crystal	space group	theory	result
LaIr6Ge6	P6/mmm, No. 191	r2SCAN	number of electrons in occupied 5d states per La atom 2.5; occupied La 5d band center relative to the Fermi level -3.70 eV; number of electrons in occupied 4f states per La atom 0.2; occupied La 4f band center relative to the Fermi level -2.36 eV; number of electrons in occupied 5d states per Ir atom 8.1; occupied Ir 5d band center relative to the Fermi level -3.19 eV
Sc2V4Co3C3	C2/c	r2SCAN	number of electrons in occupied 2p states per C atom 3.3; occupied C 2p band center relative to the Fermi level -3.99 eV
Sr2CuO2Se	P4/mmm, No. 123	r2SCAN	number of electrons in occupied 3d states per Cu atom 9.3; centroid of the occupied Cu 3d PDOS (E_VBM = 0) -2.70 eV; number of electrons in occupied 2p states per O atom 5.3; centroid of the occupied O 2p PDOS (E_VBM = 0) -3.01 eV; number of electrons in occupied 4p states per Se atom 5.4; centroid of the occupied Se 4p PDOS (E_VBM = 0) -1.25 eV
Sr6Bi2AsS	P21/c	r²SCAN+rVV10	number of electrons in occupied 4p states per As atom 5.0; occupied As 4p band center relative to the Fermi level -2.26 eV; number of electrons in occupied 3p states per S atom 5.4; occupied S 3p band center relative to the Fermi level -4.34 eV
TiVMoRh	F-43m, No. 216	r2SCAN	number of electrons in occupied 3d states per Ti atom 2.8; occupied Ti 3d band center relative to the Fermi level -2.50 eV; number of electrons in occupied 3d states per V atom 3.8; occupied V 3d band center relative to the Fermi level -2.33 eV; number of electrons in occupied 4d states per Mo atom 5.6; occupied Mo 4d band center relative to the Fermi level -2.32 eV
Ca2LaNbO6	P21/c, No. 14	r2SCAN	number of electrons in occupied 5d states per La atom 1.2; centroid of the occupied La 5d PDOS (E_VBM = 0) -2.36 eV; number of electrons in occupied 4f states per La atom 0.3; centroid of the occupied La 4f PDOS (E_VBM = 0) -1.24 eV; number of electrons in occupied 4d states per Nb atom 2.5; centroid of the occupied Nb 4d PDOS (E_VBM = 0) -3.26 eV
Sr2ZrPt7Ge3	I-4m2, No. 119	r2SCAN	number of electrons in occupied 4d states per Zr atom 2.9; occupied Zr 4d band center relative to the Fermi level -3.87 eV; number of electrons in occupied 5d states per Pt atom 9.0; occupied Pt 5d band center relative to the Fermi level -3.72 eV; number of electrons in occupied 4s states per Ge atom 1.5; occupied Ge 4s band center relative to the Fermi level -9.20 eV
TiP	P63/mmc	r2SCAN	number of electrons in occupied 3d states per Ti atom 3.0; occupied Ti 3d band center relative to the Fermi level -2.74 eV; number of electrons in occupied 3p states per P atom 3.8; occupied P 3p band center relative to the Fermi level -3.86 eV
Sc2CuAs	P21/m	r2SCAN	number of electrons in occupied 4p states per As atom 4.1; occupied As 4p band center relative to the Fermi level -3.77 eV
LaCe2UO8	Pmmm, No. 47	r²SCAN+U	number of electrons in occupied 2p states per O atom 4.6; centroid of the occupied O 2p PDOS (E_VBM = 0) -3.06 eV
La2InF2	I4/mmm, No. 139	r2SCAN	number of electrons in occupied 5p states per In atom 2.3; occupied In 5p band center relative to the Fermi level -1.28 eV; number of electrons in occupied 2p states per F atom 5.5; occupied F 2p band center relative to the Fermi level -8.12 eV
SrRhGa3	I4mm, No. 107	r2SCAN	number of electrons in occupied 4d states per Rh atom 8.5; occupied Rh 4d band center relative to the Fermi level -2.35 eV; number of electrons in occupied 4s states per Ga atom 1.2; occupied Ga 4s band center relative to the Fermi level -6.23 eV; number of electrons in occupied 4p states per Ga atom 2.2; occupied Ga 4p band center relative to the Fermi level -2.88 eV
Ca2AuP	Amm2, No. 38	r2SCAN	number of electrons in occupied 5d states per Au atom 9.8; occupied Au 5d band center relative to the Fermi level -4.55 eV; number of electrons in occupied 3p states per P atom 4.8; occupied P 3p band center relative to the Fermi level -1.84 eV
Na2InAcI6	R3, No. 146	r²SCAN+rVV10	number of electrons in occupied 5p states per I atom 5.4; centroid of the occupied I 5p PDOS (E_VBM = 0) -1.86 eV
Li2MgHfS4	I-4m2, No. 119	r2SCAN	number of electrons in occupied 5d states per Hf atom 2.6; number of electrons in occupied 3p states per S atom 5.1; centroid of the occupied S 3p PDOS (E_VBM = 0) -2.24 eV
In6PuO12	R-3	r²SCAN+U	number of electrons in occupied 5f states per Pu atom 4.7; centroid of the occupied Pu 5f PDOS (E_VBM = 0) -1.92 eV; number of electrons in occupied 2p states per O atom 4.8; centroid of the occupied O 2p PDOS (E_VBM = 0) -2.51 eV